First-principles data

r2SCAN on HSE06 geometries predicts that a pair made of interstitial H and substitutional Sr on the La site in A-lanthana (charge -1, spin 1/2, about Cs symmetry, nucleus: La with 7 O at 2.32 to 2.77 Å, 4.78 Å from the atom with the most spin, mean of 2 alike) (remark: this charge is never the stable one; the isotropic part lacks core polarization) has a ¹³⁹La Fermi contact hyperfine coupling of 29.7 MHz and an anisotropic HF constant b of ¹³⁹La (defined by A∥ = a + 2b) of 4.32 MHz.